Calculations on the HCOOH* → CHOH* + O* step on the (0001) facet of Ru precovered with 1.3 DMPD per nm² (1.59 nm² cell, dmpd: 2,4-dimethylpentadienyl) with harmonic transition-state theory on rev-vdW-DF2 (remark: this method missed its lab check on clean surfaces' barriers; an adsorbed state may be short-lived) yield a log10 of the reverse rate coefficient in s⁻¹ per surface site at 300 °C, for unit coverages of the reacting species of 3.5.